First-principles data

formula & space group & expt. & method & result \\
\hline
CrF$_3$ & R$\bar{3}$c & - & vdW-DF3-opt2 & V/N 11.5 Å³ per atom \\
Heusler Co2TiSn & Fm-3m & a = 6.077 Å (Heusler) & optB88-vdW & length of lattice vector a 6.076 Å \\